TiMoSe₄ (P6̄m2) by optB86b-vdW -> density of states within about 0.2 eV of the Fermi level 0.232 states/eV per atom
TaNbN2 (I41/amd) by r2SCAN -> density of states within about 0.2 eV of the Fermi level 0.409 states/eV per atom
TiHfCN (I-4m2) by LDA -> density of states within about 0.2 eV of the Fermi level 0.304 states/eV per atom
W₂Si₃Ge (Amm2) by LDA -> density of states within about 0.2 eV of the Fermi level 0.116 states/eV per atom
cobalt aluminide (CoAl) (P6̄m2) by r2SCAN -> density of states within about 0.2 eV of the Fermi level 0.483 states/eV per atom, mean Fermi velocity 5.252 10⁵ m/s, spin polarisation near the Fermi level -43.17 %, largest spin moment on one atom 1.079 μB
C15 ZrZn₂ (Fd3̄m) by PBE -> density of states within about 0.2 eV of the Fermi level 1.304 states/eV per atom, shear modulus (Hill average) 52.88 GPa, Young's modulus (Hill average) 135.7 GPa, elastic constant C11 173.3 GPa, elastic constant C12 69.33 GPa, elastic constant C44 53.48 GPa
Nb (Im-3m) by PBE -> density of states within about 0.2 eV of the Fermi level 1.573 states/eV per atom, mean Fermi velocity 5.429 10⁵ m/s
zirconium monoarsenide (ZrAs) (Fm3̄m), +1.5% biaxial strain in (001), no Poisson relaxation by PBE -> density of states within about 0.2 eV of the Fermi level 0.540 states/eV per atom, mean Fermi velocity 6.914 10⁵ m/s, mean in-plane stress, positive in tension 4.321 GPa
Ca2CuO2Cl2 (I4/mmm), -2.4% biaxial strain in the (001) plane by PBE+D4 -> density of states within about 0.2 eV of the Fermi level 0.105 states/eV per atom
full-Heusler MnRh₂Sn by LAK -> density of states within about 0.2 eV of the Fermi level 0.246 states/eV per atom, mean Fermi velocity 7.258 10⁵ m/s, spin polarisation near the Fermi level 76.76 %, largest spin moment on one atom 3.994 μB
FeCoB (Fmmm) by revPBE -> density of states within about 0.2 eV of the Fermi level 0.750 states/eV per atom, spin polarisation near the Fermi level -26.25 %, largest spin moment on one atom 1.993 μB
BeHg₂ (Amm2), fixed BeZn₂ cell by PBE -> density of states within about 0.2 eV of the Fermi level 0.191 states/eV per atom
WRe (Cmmm), -1% equibiaxial strain in (100) by PBEsol -> density of states within about 0.2 eV of the Fermi level 0.816 states/eV per atom, mean Fermi velocity 7.122 10⁵ m/s, energy relative to the unstrained cell 4.541 meV/atom, mean in-plane stress, positive in tension -4.881 GPa
AuCuCd₂Pb₂ (F222), +3% strain along [001], no Poisson relaxation by PBE -> density of states within about 0.2 eV of the Fermi level 0.354 states/eV per atom, energy relative to the unstrained cell 3.395 meV/atom
AuCu₄In₃ (P6̄m2), at a pressure of 5 GPa by r2SCAN (remark: doubtful) -> density of states within about 0.2 eV of the Fermi level 0.350 states/eV per atom
RuNiCuAl₃ (Amm2) by AM05 -> density of states within about 0.2 eV of the Fermi level 0.408 states/eV per atom